First-principles data

At the HISS level, the (001) facet of GeO$_2$ (space group No. 12) (10.6 Å thick film) (remark: doubtful: it includes the strain energy of another functional's geometry) shows a γ$_{surf}$ of 0.68 J/m2.
At the r2SCAN level, the $\mathrm{V_{Ga}}^{×}$ defect (next to 2 As and 2 P) in In$_2$Ga$_3$PAs$_4$ (space group No. 8) (30-site supercell) shows an average outward movement of the atoms coordinating the defect site of -0.178 Å and a largest host-atom relaxation distance of 0.290 Å.